MS-PBEl run on ZrPtSSe₃ (Cm) (remark: doubtful) finished: harmonic average of the effective mass of holes over crystal directions = 0.490 m_0
DFT (PBEsol) run on CuI₂Br (P2₁/m) finished: harmonic average of the effective mass of holes over crystal directions = 1.258 m_0, Voigt–Reuss–Hill shear modulus = 9.29 GPa, VRH-averaged elastic modulus E = 23.57 GPa, Poisson's ratio (Voigt–Reuss–Hill average) = 0.268, longitudinal sound speed in the polycrystalline material = 2.357 km s⁻¹, polycrystalline transverse sound velocity = 1.326 km s⁻¹
r2SCAN meta-GGA run on VPO₅ (P4/nmm), free-standing 2D crystal, 2 layers finished: harmonic average of the effective mass of holes over crystal directions = 1.559 m_0
rVV10 run on HfZr2TiS8 (Pm) finished: harmonic average of the effective mass of holes over crystal directions = 0.660 m_0